Simulation summary

Calculations on the reaction EtCpH* → (EtCp)* + H* on Ni/Si-terminated NiSi(111) (EtCpH: 1-ethylcyclopentadiene) with r2SCAN+rVV10//rev-vdW-DF2 (remark: not checked against measurements) yield a ΔE_rxn (species adsorbed separately) of -0.61 eV.
With r2SCAN-D4//ωB97X-D3(BJ), we obtain for the gas-phase dissociation IrF3(NH2) → IrF3 + NH2 (remark: not checked against measurements) a bond dissociation energy at 0 K of 3.36 eV.
Calculations on an O atom (bonded to 1 In and 3 Ga at 1.88 to 2.62 Å) in amorphous InGaZnO4 of low density (5.53 g/cm³) (defect-free, quenched sample 7) with r2SCAN with semicore states (remark: such values missed their lab check; a learned potential made the glass; the sign means little, as η is near 1) yield a ¹⁷O quadrupole coupling constant (C_Q) of -3.64 MHz.
With PBE0-D3(BJ)//ωB97X-D3(BJ), we obtain for gaseous SiMeBr (name: bromo(methyl)silicon) (remark: not checked against measurements) an ionization energy without geometry relaxation of 8.72 eV, an IP_ad of 8.30 eV, a VEA of 0.90 eV, an EA_ad of 1.09 eV and a first VDE of the corresponding monoanion of 1.24 eV.
With PBE0-D3(BJ)//ωB97X-D3(BJ), we obtain for the gas-phase dissociative ionization e⁻ + PH2(SiMe3) → PH(SiMe3) + H⁺ + 2 e⁻ (remark: not checked against measurements) a minimum energy thermochemically required for the reaction at 0 K of 16.99 eV.
Calculations on an O atom (bonded to 4 In; 2.60 Å from the defect) at an O vacancy holding one H (charge +1; as H on metal; the missing O was bonded to 4 In; nearest metals In at 1.9 Å, In at 2.3 Å, In at 2.3 Å, In at 2.4 Å and In at 3.8 Å) in amorphous multicomponent oxide with In, Ga and Zn cations in a mole ratio of 5:1:6 with LAK on r2SCAN geometries (remark: such values missed their lab check; a learned potential made the glass) yield a ¹⁷O quadrupole coupling constant (C_Q) of 2.58 MHz.
With r2SCAN+rVV10, we obtain for the removal of one surface atom as LaF3(g) on hydroxylated h-La2O3(0001) (rearranged, surface OH) after OH → F substitution at 2.5 nm⁻² (1.20 nm² cell) (remark: not checked against measurements; an upper bound) an energy of removal at the most favourable site found, using surface ligands where any are needed of 6.45 eV.
Calculations on the gas-phase dissociation SnClI3⁻ → SnClI2⁻ + I with ωB97M-V//ωB97X-D3(BJ) (remark: not checked against measurements) yield an E_diss at 0 K of 1.00 eV.
With ωB97M-V/SMD//B3LYP-D4, we obtain for the OH⁻-induced splitting of the Si–N bond of the water-solvated silicon nitride cluster Si(NH2)F2-NHSiH3 (3 further explicit waters, etchant at 1 mol/L, associative path) (remark: this method missed its lab check) an electronic energy of the reactant complex relative to the isolated reactants of -45.0 kJ/mol, a ΔEel(separated reactants → TS1, Si–O formation + H transfer) of -26.1 kJ/mol, an electronic energy of adduct IM1 with respect to the separated reactants of -130.5 kJ/mol, an electronic energy ΔE of the second TS (transfer of H) measured from the separated reactants of -62.7 kJ/mol, an Eel(INT2, adduct) − Eel(separated reactants) of -71.7 kJ/mol and an E_elec of the Si–N cleavage/H-transfer transition state TS3 relative to the sum of the isolated reactant energies of -62.1 kJ/mol.
With DD-RSH-CAM, we obtain for C substituting for Si in α-quartz SiO2 a 0–0 transition energy for electron capture starting from charge state +1 of 7.76 eV, an E_rel (e⁻ capture at q = +1) of 3.19 eV, a mean phonon energy Eph for capture of an electron by the +1 charge state of 66 meV, a lower limit on the Huang–Rhys factor for electron capture by a center of charge +1 of 48.1, a classical barrier for nonradiative electron capture in the +1 charge state of 1.64 eV and a PL band maximum ħω_max for radiative capture of a CBM electron in charge state +1 of 4.57 eV.
With PBEsol on rescaled r2SCAN geometries, we obtain for an unsupported nanowire of diameter 1 nm with its axis along [0001], made of Os [P6_3/mmc] (24 atoms per repeat) (remark: functionals differ widely on its moments) a N(EF) of 1.15 states/(eV atom).
Calculations on a freestanding (001)-oriented ZrO2 thin film 6 cation layers thick, cut from the ferroelectric orthorhombic Pca2_1 phase (polar axis c, in-plane lattice relaxed, with areas as cut, with 1 × (OH⁻ added on the positive face and H⁺ added on the negative face) per 27 Å² cell) with r2SCAN+rVV10 (remark: not checked against measurements) yield a mean cation–anion bond length in cation layer 1 (numbered from the positively polarized face) of 2.094 Å, a mean cation–anion bond length in cation layer 2 (numbered from the positively polarized face) of 2.150 Å, a mean cation–anion bond length in cation layer 3 (numbered from the positively polarized face) of 2.145 Å, a mean cation–anion bond length in cation layer 4 (numbered from the positively polarized face) of 2.146 Å, a mean cation–anion bond length in cation layer 5 (numbered from the positively polarized face) of 2.146 Å and a mean cation–anion bond length in cation layer 6 (numbered from the positively polarized face) of 2.108 Å.